Within HSE06, interstitial O near the interface of amorphous La2O3 on amorphous SiO2 (4.8 Å into the amorphous SiO2 from interface 2, bonded to 1 O + 1 Si at charge 0, bonded to 2 Si at charge -2, Fermi level at the VBM of amorphous La2O3, against O2 molecules) (remark: one site in one model; includes a wider rearrangement of the stack; the defect moves or rebonds away from this site; not converged with the cell's size; its depth differs with its charge; not checked against measurements) is found to have an E^f (q = -2) of 2.76 eV. Within PBEsol ΔSCF on HSE06 geometries, a Ge atom (bonded to 3 Ge at 2.49 to 2.50 Å; 3.9 Å from the defect's centre; 0.6 Å into the Ge from the interface) at interstitial H (charge -1; 2.6 Å into the amorphous GeO2 from the interface) in a stack of GeO2/Ge(001) stack (remark: atoms' shifts narrowly missed their lab check; one small model of the interface; atoms move off their sites; the H stays a proton, with its electrons on the stack's own atoms) is found to have a ΔBE (Ge 2p, same atom, with defect minus without) of -1.43 eV, a Ge 2p core-level shift in the initial-state approximation, with respect to the same atom in the absence of the defect of -1.27 eV and a contribution of final-state screening to the germanium 2p XPS shift compared with the same atom without the defect of -0.16 eV. An ordered alloy with tin at a site fraction x = 1/8 on the germanium sublattice of germanium [Fd-3m] (neutral Ge7Sn supercell, space group P-43m, (111)[11-2] shear, all other stress components relaxed) was studied in RPBE, where its Cauchy shear stress τ under 21% shear deformation equals 4.15 GPa, its Cauchy shear stress τ under 24.5% shear deformation equals 4.16 GPa, its Cauchy shear stress τ under 28% shear deformation equals 4.14 GPa and its Cauchy shear stress τ under 31.5% shear deformation equals 4.06 GPa. Within r²SCAN, an O atom (bonded to 4 In; 2.92 Å from the defect) at an O vacancy holding one H (charge -1; as H on metal; the missing O was bonded to 3 In; nearest metals In at 1.8 Å, In at 2.2 Å, In at 2.2 Å, In at 2.9 Å and In at 3.6 Å) in amorphous indium gallium zinc oxide with an atomic ratio of In:Ga:Zn = 10:1:1 (remark: such values missed their lab check; a learned potential made the glass; it may ionize in a larger cell; metals trap two of the electrons, and in HSE06 such forms are almost never as stable as charge +1) is found to have a ¹⁷O quadrupole coupling C_Q (eQV_zz/h) of 2.92 MHz and an EFG tensor asymmetry of 0.15. Within harmonic transition-state theory on optB88-vdW//rev-vdW-DF2, the reaction SiH2I2* → SiH2I* + I* on Si-terminated CoSi2(111) precovered with 9.0 Cl per nm² (1.12 nm² cell) (remark: the same calculation in rev-vdW-DF2 missed its lab check on clean surfaces' barriers; the surface itself rearranges; the layer rearranges into a higher form than its reference, and a lower one may exist; may include a further rebuilding of the surface; only an estimate, as no saddle converged) is found to have a log10 of the site-normalized backward rate constant in s⁻¹ at unit coverages, 300 °C of 4.0. The ligand transfer F* + AlCl(CH3)2 → Cl* + AlF(CH3)2, which hands Cl to a top Al atom (originally bonded to 5 F; already with 1 Cl in place of as many F) on α-AlF3(01-12) at its fivefold site (1.92 nm² cell) was studied in ωB97M-V//r2SCAN+rVV10 (remark: not checked against measurements; other bonds change too; the ligand ends on another atom), where its energy of the separated products relative to the most strongly bound state found equals 2.82 eV. B on N's site next to N on B's site in h-BN [P63/mmc] (at the measured lattice, charge 0, C1 but nearly Cs symmetry, local vibrational mode: the only one, shared by the defect's B and N) was studied in HSE06, where its harmonic vibrational frequency (96-site supercell, single k-point) equals 1723 cm^-1. Within HSE06, a substitutional C impurity at the Se site (C(Se)) in S3SeZn4 [P-43m] (atomically ordered alloy) (remark: the host's gap may be too narrow) is found to have a (-1/-2) double acceptor level above the valence band of 1.77 eV and a (-1/-2) double acceptor level below the conduction band of 1.26 eV. Within HSE06, a defect pair of a substitutional Hf impurity at the Al site and a substitutional Si impurity at the Al site (Hf(Al)–Si(Al)) in theta-aluminium oxide (charge +1, spin 1/2, on the Al site with 4 O at a mean 1.77 Å and the Al site with 6 O at a mean 1.93 Å, about Cs symmetry, nucleus: O with 2 Al at 1.76 to 1.81 Å and 1 Hf at 2.04 Å, 2.04 Å from the atom with the most spin, mean of 2 alike) (remark: this charge is never the stable one) is found to have a smallest-magnitude principal value of the ¹⁷O hyperfine tensor of -19.0 MHz, an intermediate-magnitude principal value of the ¹⁷O hyperfine tensor of -19.4 MHz, a largest-magnitude principal value of the ¹⁷O hyperfine tensor of -43.9 MHz and an A_iso^core(¹⁷O) of 4.57 MHz. Within HSE06, a Sb-substituted Si dangling-bond site (two Si and one O back-bonds) near the HfO2/Si(001) interface (at a depth of 0.6 Å in Si, measured from interface 2 between its lower (001) face and HfO2) (remark: one site in one model) is found to have a net spin magnetic moment in charge state -2 of 0.00 μB, a nearest-neighbor distance of the Sb atom, to Si, charge state -2 of 2.528 Å and an IAO atomic charge of Sb for the defect in charge state -2 of -0.24 e. Within LAK with a full core hole on r2SCAN geometries, an O atom (of a hydroxyl; neighbours Zn at 2.03 Å (which has 4 O), In at 2.16 Å (5 O), In at 2.41 Å (6 O); H at 1.019 Å; 1.02 Å from the defect) at interstitial H (charge +1; as a hydroxyl; nearest metals Zn at 2.4 Å, Zn at 2.4 Å, In at 2.7 Å, In at 2.8 Å and In at 2.8 Å) in amorphous indium gallium zinc oxide with an atomic ratio of In:Ga:Zn = 2:1:3 (1 eV line broadening, absolute energy scale set by the measured peak of ZnO) (remark: such values missed their lab check; a learned potential made the glass) is found to have an oxygen K-edge XAS onset (0.25 Mb cross-section threshold) of 532.73 eV, a centroid energy of the O K-edge absorption spectrum between 528 and 548 eV of 539.57 eV, an O K-edge NEXAFS peak position (1st of 2) of 535.1 eV and a position of the 2nd of 2 oxygen K-edge absorption peaks of 540.2 eV. Within RPBE at r2SCAN's lattice, a defect pair of a substitutional N impurity at the P site and a substitutional Si impurity at the In site (N(P)–Si(In)) in ZB indium monophosphide (charge +1, C3v symmetry, local vibrational mode: the highest of 6, mainly a stretch of Si-N) is found to have a harmonic vibrational frequency (64-site supercell, single k-point) of 623 cm^-1. Within ωB97M-V/SMD//B3LYP-D4, aqueous H2O2 oxidation, with HCl participating, of the Ge–Si bond in a cluster mimicking SiGe (GeH2(OH)-SiH3) (multi-step oxidation pathway, 3 extra explicit waters, 1 mol L⁻¹ pre-associated etchant) (remark: this method missed its lab check; the change with temperature is unreliable; ωB97M-V's barriers for Ge and SiGe are far above those from measured etch rates) is found to have an activation free energy at 80 °C (largest rise from the reactants or any earlier minimum) of 96.3 kJ mol⁻¹ and a log10 of the Eyring rate constant per bond (s⁻¹) at 80 °C and 1 M preassociated etchant of -1.4. interstitial N at the coincidence interface of Al3Sc(111) with N-terminated wurtzite AlN(000-1) (solute coverage 1 atom per 1.16 nm², 4:13 coincidence cell, 13.9° rotation, AlN strained 3.2% and 3.2%) was studied in r²SCAN (remark: this method missed its lab check; an idealized interface, with no sites tried inside the AlN; the fracture surfaces are metastable; the conductor would break within itself first; includes a transfer of charge that parted faces wouldn't have), where its effect of solute on work of separation, per solute atom, Rice-Wang (positive = cohesion-enhancing, negative = embrittling), AlN-side fracture surface carrying the solute equals 1.90 eV and its segregation-induced change in W_sep per unit area (solute staying on the AlN fracture surface) equals 0.26 J/m². Within RPBE//rev-vdW-DF2, Ir(MeCp)(cod) adsorbed on Ir(211) precovered with 7.7 CO per nm² (1.82 nm² cell, cod: 1,5-cyclooctadiene) (remark: the same calculation in rev-vdW-DF2 missed its lab check on clean surfaces) is found to have an adsorption energy (negative values indicate binding) of 1.57 eV. An O atom (bonded to 3 Zn at 1.89 to 1.91 Å) in a-GaZnO (Ga:Zn = 1:1) (defect-free, melt-quenched sample 3) was studied in HSE06 on r2SCAN geometries (remark: such values missed their lab check; a learned potential made the glass), where its ¹⁷O quadrupole coupling C_Q (eQV_zz/h) equals 5.40 MHz.